Simulation summary

AgHg8Zn7O16 (silver mercury zinc oxide) [P-1], (1 1 1) slab
functional: r2SCAN
surface energy per unit area: 0.4 J/m2

AlGeTe [R-3m]
functional: r²SCAN+rVV10
magnetic moment: 0.0 μ_B/atom